- RbSn (I41/acd), temperature: 600, doping: 19: r²SCAN with spin-orbit coupling electron conductivity effective mass at 600 K and a carrier concentration of 10¹⁹ cm⁻³ 0.81 m_e, maximum n-type power factor at 600 K (τ = 10 fs) 24.4 μW/(cm K²), maximum n-type power factor along the best axis at 600 K (τ = 10 fs) 31.9 μW/(cm K²), transport effective mass at a hole density of 10¹⁹ cm⁻³ and 600 K 1.55 m_e, power factor S²σ at optimal hole doping at 600 K for a relaxation time of 10 fs 5.2 μW/(cm K²), p-type PF_max (best axis, 600 K, τ = 10 fs) 5.7 μW/(cm K²)